Calculations on the reaction O-H* + HfCl4 → O-HfCl3* + HCl at a full inhibitor layer of dichlorodimethylsilane (bound by SiMe2Cl2 + H* → SiC2H6Cl* + HCl; 3.3 per nm²), less one molecule per cell, on amorphous HfO2 with 6.7 OH/nm² (1.19 nm² periodic slab, gas held at 10 Pa) with transition-state theory on ωB97M-V//r2SCAN+rVV10 (remark: not checked against measurements; one patch of a glass that a learned potential made; with estimated vibrations) yield a log10 of the net rate per site in s⁻¹, ignoring competing reactions (150 °C) of -1.9, a log10 of the net rate per site in s⁻¹, ignoring competing reactions (250 °C) of 0.4 and a log10 of the net rate per site in s⁻¹, ignoring competing reactions (350 °C) of 0.3.
Calculations on the reaction C3H9Si* + HNMe2 → C5H15NSi + H* (HNMe2 = dimethylamine) at a full inhibitor layer of (dimethylamino)trimethylsilane (bound by SiMe3(NMe2) + H* → SiC3H9* + C2H7N; 0.7 per nm²) on methylated amorphous SiO2 (a model of SiOCH), with 2.8 Si-CH3 and 1.4 OH per nm² (1.45 nm² cell, gas at 10 Pa) with transition-state theory on rev-vdW-DF2//r2SCAN+rVV10 (remark: r2SCAN+rVV10 missed its lab check on layers' densities and losses; a higher saddle may lie on the way; one patch of a glass that a learned potential made; the slab may have a lower form) yield a log10 of the net rate per site in s⁻¹, ignoring competing reactions (150 °C) of -10.0, a log10 of the net rate per site in s⁻¹, ignoring competing reactions (250 °C) of -8.3, a log10 of the net rate per site in s⁻¹, ignoring competing reactions (350 °C) of -7.1 and a log10 of the net rate per site in s⁻¹, ignoring competing reactions (450 °C) of -6.2.